Calculations on rhombohedral GeBiSbTe₄ (R3m, #160) ((0001) biaxial strain, ε = -1.5%) with DFT (LDA) yield an E_strain of 3.471 meV atom⁻¹ and a ⟨σ∥⟩ (tension positive) of -1.238 GPa.
With DFT-PBE, we obtain for trigonal In₃GaN₄ (P3m1, #156) (+0.8% uniaxial deformation along [0001]) an E_strain of 0.575 meV atom⁻¹ and a uniaxial stress (tension positive) of 1.643 GPa.
Calculations on wurtzite AlAs (P6₃mc, #186) (under +3% shear between [0001] and [112̄0]) with DFT-PBEsol yield an E_strain of 1.995 meV atom⁻¹ and a shear component of the stress tensor of 0.930 GPa.
With PET-OMAD-S (machine-learned potential), we obtain for triclinic TiGeSi₂N₄O₂ (P1, #1) (+2% uniaxial deformation along [010]) an E_strain of 2.515 meV atom⁻¹ and a uniaxial stress (tension positive) of 3.046 GPa.
With r2SCAN+rVV10, we obtain for trigonal PtS₂ (P3̄m1, #164) ((0001) biaxial strain, ε = +2%) (remark: doubtful: it relaxed to a cell whose proportions differ from the given one's by over 8%) an E_strain of 9.939 meV atom⁻¹ and a ⟨σ∥⟩ (tension positive) of 4.287 GPa.
With DFT-PBE, we obtain for β-Ge₃N₄ (+1% (0001) biaxial strain, out-of-plane dimension fixed) (remark: doubtful) an E_strain of 2.920 meV atom⁻¹.
With PET-MAD-S 1.6 (machine-learned potential), we obtain for hexagonal LaTiAl₄ (P6/mmm, #191) (+3% uniaxial deformation along [112̄0]) an E_strain of 5.637 meV atom⁻¹ and a uniaxial stress (tension positive) of 2.924 GPa.
With MACE-MPA-0 (machine-learned potential), we obtain for Fe4CoPtNi4 (Pm) (+1.5% biaxial strain in the (001) plane) an E_strain of 5.959 meV atom⁻¹ and a ⟨σ∥⟩ (tension positive) of 5.115 GPa.
Calculations on SiSn (Cm) (+2% biaxial strain in the (001) plane) with GFN1-xTB (tight binding) yield an E_strain of 6.294 meV atom⁻¹ and a ⟨σ∥⟩ (tension positive) of 1.830 GPa.
Calculations on tetragonal WSi₂ ((001) biaxial strain, ε = -1%) with PET-OMat-S (machine-learned potential) yield an E_strain of 4.293 meV atom⁻¹ and a ⟨σ∥⟩ (tension positive) of -5.046 GPa.
With DFT-PBE, we obtain for polar orthorhombic HfO₂ (Pca2₁, #29) ((001) biaxial strain, ε = +3%) an E_strain of 23.39 meV atom⁻¹ and a ⟨σ∥⟩ (tension positive) of 9.639 GPa.
Calculations on hexagonal ZrCo₃B₂ (P6/mmm, #191) (+2% uniaxial deformation along [112̄0]) with DFT-r2SCAN (remark: doubtful) yield an E_strain of 3.704 meV atom⁻¹.
Calculations on rhombohedral MgSnO₃ (R3c, #161) (-3% uniaxial deformation along [0001], cell otherwise fixed) with DFT-PBE yield an E_strain of 7.648 meV atom⁻¹ and a uniaxial stress (tension positive) of -7.405 GPa.
Calculations on a two-dimensional crystal of RuNiCl₆ (biaxial strain ε∥ = +1%) with MACE-MPA-0 (machine-learned potential) yield an E_strain of 1.058 meV atom⁻¹ and an avg. in-plane σ2D (tension > 0) of 0.394 N/m.
Calculations on trigonal Cu₂GaAlO₄ (P3̄m1, #164) ((0001) biaxial strain, ε = +3%) with PBEsol+D3 yield an E_strain of 17.93 meV atom⁻¹ and a ⟨σ∥⟩ (tension positive) of 8.638 GPa.
With DFT (LDA), we obtain for ScGaAl2O6 (R3) (+2.4% biaxial strain in the (10-10) plane) an E_strain of 12.38 meV atom⁻¹ and a ⟨σ∥⟩ (tension positive) of 8.938 GPa.
With bond-order (force field), we obtain for tetragonal Cd₂ZnTe₃ (I4̄m2, #119) (-3% uniaxial deformation along [001], cell otherwise fixed) an E_strain of 5.396 meV atom⁻¹ and a uniaxial stress (tension positive) of -1.837 GPa.
With PET-OMat-S (machine-learned potential), we obtain for tetragonal VMoO₅ (P4/n, #85) (under +2.4% shear between [001] and [110]) an E_strain of 0.318 meV atom⁻¹ and a shear component of the stress tensor of 0.316 GPa.
With MACE-MPA-0 (machine-learned potential), we obtain for monoclinic VNb₂TaO₈ (P2/m, #10) ((100) biaxial strain, ε = -0.5%) an E_strain of 0.350 meV atom⁻¹ and a ⟨σ∥⟩ (tension positive) of -0.923 GPa.
With PBE+D3(BJ), we obtain for B1 ZnO ((001) biaxial strain, ε = -1.6%) an E_strain of 3.772 meV atom⁻¹ and a ⟨σ∥⟩ (tension positive) of -3.937 GPa.
Calculations on tetragonal YNi₂B₂C (I4/mmm, #139) ((001) biaxial strain, ε = +1%) with PET-OMat-S (machine-learned potential) yield an E_strain of 1.701 meV atom⁻¹ and a ⟨σ∥⟩ (tension positive) of 2.365 GPa.
Calculations on rhombohedral Bi₂SSeTe (R3m, #160) ((0001) biaxial strain, ε = -1%) with SevenNet-l3i5+D3(BJ) (machine-learned potential) yield an E_strain of 1.110 meV atom⁻¹ and a ⟨σ∥⟩ (tension positive) of -0.621 GPa.
With revPBE, we obtain for hexagonal NaNbS₂ (P6₃/mmc, #194) ((101̄0) biaxial strain, ε = +3%) an E_strain of 14.42 meV atom⁻¹ and a ⟨σ∥⟩ (tension positive) of 4.095 GPa.
Calculations on trigonal HgZnS₂ (P3m1, #156) ((112̄0) biaxial strain, ε = +2%) with Stillinger-Weber (force field) yield an E_strain of 6.478 meV atom⁻¹ and a ⟨σ∥⟩ (tension positive) of 2.202 GPa.
With PET-OMat-S (machine-learned potential), we obtain for orthorhombic FeCoPtNi (Pmmm, #47) ((001) biaxial strain, ε = +2%) an E_strain of 7.858 meV atom⁻¹ and a ⟨σ∥⟩ (tension positive) of 4.842 GPa.
With PET-OMat-S (machine-learned potential), we obtain for trigonal MnCo₂ (P3̄m1, #164) (+2% uniaxial deformation along [11̄00]) an E_strain of 2.977 meV atom⁻¹ and a uniaxial stress (tension positive) of 0.272 GPa.
With PET-OMat-S (machine-learned potential), we obtain for monoclinic GeSn₂N₄ (P2₁/m, #11) (+3% uniaxial deformation along [001], cell otherwise fixed) an E_strain of 8.348 meV atom⁻¹ and a uniaxial stress (tension positive) of 5.697 GPa.
Calculations on L12 FePd₃ (+2.4% (110) biaxial strain, out-of-plane dimension fixed) with MEAM (force field) yield an E_strain of 18.31 meV atom⁻¹ and a ⟨σ∥⟩ (tension positive) of 8.016 GPa.
With rev-vdW-DF2, we obtain for monoclinic Sn₂Ge₃Te₅ (C2/m, #12) (+1.5% (001) biaxial strain, out-of-plane dimension fixed) an E_strain of 4.678 meV atom⁻¹ and a ⟨σ∥⟩ (tension positive) of 1.590 GPa.
Calculations on orthorhombic GeSi₃ (Fmm2, #42) ((100) biaxial strain, ε = +2%) with Tersoff (force field) yield an E_strain of 8.723 meV atom⁻¹ and a ⟨σ∥⟩ (tension positive) of 3.084 GPa.
Calculations on a two-dimensional crystal of ZrPtS₂Se₂ (uniaxial ΔL/L0 = +3% along the in-plane direction orthogonal to a shortest lattice vector) with PET-OMat-S+D3(BJ) (machine-learned potential) yield an E_strain of 4.681 meV atom⁻¹ and an in-plane uniaxial stress (+ tensile, − compressive) of 1.416 N/m.
Calculations on rutile TiO₂ (P4₂/mnm, #136) ((001) biaxial strain, ε = +1.5%) with Buckingham (force field) yield an E_strain of 6.224 meV atom⁻¹ and a ⟨σ∥⟩ (tension positive) of 6.430 GPa.